* the reaction Zr(N(CH3)2)(Cp)* → Zr(N(CH3)2)* + (Cp)* on Al-terminated D023-ZrAl3(110): rev-vdW-DF2 Zr-C separation at the saddle point for the dissociating bond 4.06 Å, transition-state imaginary-mode wavenumber with immobile slab atoms, sign dropped 43 cm-1, Bader charge on the adsorbate in the transition state (net) 0.03 e, ΔE_ZPE‡ for the forward reaction -0.09 eV